{"compound": "PdAgH", "space_group": "P4/mmm", "system": "(101) surface", "method": "r2SCAN meta-GGA", "surface energy γ [J/m2]": 0.76}
{"compound": "alpha-TiNBr", "space_group": "Pmmn", "method": "r2SCAN+rVV10", "total magnetic moment per atom [μB per atom]": 0.00}
{"compound": "InP with 1.1×10¹⁵ cm⁻³ Zn at +0.51% strain", "method": "effective-mass theory with HSE06 parameters and dopant level, in ionisation statistics", "freeze-out temperature Tf [K]": 71.2}
{"compound": "MoS2: monolayer MoS2 with 1 Mo and 3 Si added, structure 7820da", "method": "PBEsol", "energy relative to the starting structure [eV]": 6.10}